Simulation summary

| formula | case | functional | remark | increase in potential energy at t = 119.21 fs [eV] | increase in potential energy at t = 145.34 fs [eV] | increase in potential energy at t = 172.34 fs [eV] | increase in potential energy at t = 205.34 fs [eV] | increase in potential energy at t = 249.28 fs [eV] | increase in potential energy at t = 291.28 fs [eV] |
|---|---|---|---|---|---|---|---|---|---|
| amorphous HfO₂ slab, bare before O was replaced by 2 Br at 0.8 per nm² | recoil ejection of HfBr from the surface, collective outward surface-normal recoil of 20.77 eV on HfBr with its co-shared ligands, 5 Hf-O and 1 Br-Hf substrate bonds, Hf 1.65 Å below the highest atom, 1.19 nm² cell, 0 K, one trajectory | r2SCAN molecular dynamics | a learned potential made the glass | 10.97 | 12.79 | 13.05 | 13.94 | 14.65 | 14.91 |